LAK on r2SCAN geometries predicts that an O atom (bonded to 3 In and 1 Ga; 2.79 Å from the defect) at an O vacancy holding one H (charge +1; as H on metal; the missing O was bonded to 4 In; nearest metals In at 2.0 Å, In at 2.3 Å, In at 2.6 Å, In at 2.6 Å and In at 3.5 Å) in a-InGaZnO (In:Ga:Zn = 4:1:1) (remark: such values missed their lab check; a learned potential made the glass) has a quadrupole coupling C_Q of ¹⁷O of 3.75 MHz. scalar-relativistic LDA gives an isolated pair of neutral Fe and Pt atoms (lowest electronic state found, classical scattering by the repulsive part of the potential, by centre-of-mass energy) (remark: not checked against measurements) a momentum-transfer cross section (at 100 eV) of 4.07 Å², a momentum-transfer cross section (at 300 eV) of 2.69 Å², a momentum-transfer cross section (at 1000 eV) of 1.57 Å² and a momentum-transfer cross section (at 3000 eV) of 0.882 Å². HSE06 gives arsenic on the boron site in freestanding monolayer h-BN (remark: depends on the cell's size; a lower bound, as the guest's own compounds aren't counted; not checked against measurements) a formation energy when neutral (B-rich, with As from solid As) of 4.04 eV and a formation energy when neutral (N-rich, with As from solid As) of 1.37 eV. LDA on rescaled PBEsol geometries gives the loosely packed step along the [11-2] direction on the (111) facet of Cu (No. 225) (unreconstructed, monatomic step, from vicinal (132), terrace width 5.0 Å) (remark: the same calculation in r2SCAN+rVV10 missed its lab check) a step formation energy per period of 671 meV and a step formation energy per length of 155.3 meV/Å.